According to r2SCAN, Li4Ho3TmS8 (space group R-3m) has an electron effective mass in the ab plane of 0.48 m_0 and an effective electron mass in the c direction of 0.60 m_0.
According to r2SCAN+rVV10, C15H9BrN2O3S (space group P-1) has a sulfur electric field gradient (V_zz) of 15.7 ×10²¹ V/m², a (V_xx − V_yy)/V_zz at the S site of 0.64, a S quadrupolar coupling magnitude of 26.3 MHz, a highest pure quadrupole resonance frequency of sulfur of 14.0 MHz, a bromine electric field gradient (V_zz) of 75.4 ×10²¹ V/m² and a (V_xx − V_yy)/V_zz at the Br site of 0.15.
According to HSE06, GeMnO4Zn (space group Pnma) has a calculated minimum vertical gap between the valence and conduction bands of 2.86 eV.
At the r2SCAN+rVV10 level, C14H14MnN2O5S2 (space group C2/c) shows a bulk modulus of 18 GPa.
According to r2SCAN, AsAuSc4Te2 (space group P2/m) has an atomic volume of 23.4 Å³/atom.
According to r2SCAN, CuMgRuSc (space group F-43m) has a density of electronic states at ε_F of 0.25 per eV per atom.
According to r2SCAN+rVV10, OSnSrTe (space group Pnma) has an electron density-of-states effective mass of 1.8 m_0, an effective DOS N_c (T = 300 K) of 5.9e+19 cm⁻³, an energy of the next conduction band above the lowest one of 0.00 eV, an effective mass of a hole (m*_h) of 0.60 m_0, a hole DOS mass m_dh of 0.94 m_0 and a VB effective density of states at room temperature of 2.3e+19 cm⁻³.
According to r2SCAN, AlIr3Si4Y2 (space group P-4m2) has a modulus of elasticity in shear of 50.0 GPa, a Young's modulus E of 136 GPa, a Poisson's ratio of 0.36, a mass density of 8.82 g/cc, a bulk modulus of elasticity of 165 GPa and a universal elastic anisotropy index of 0.34.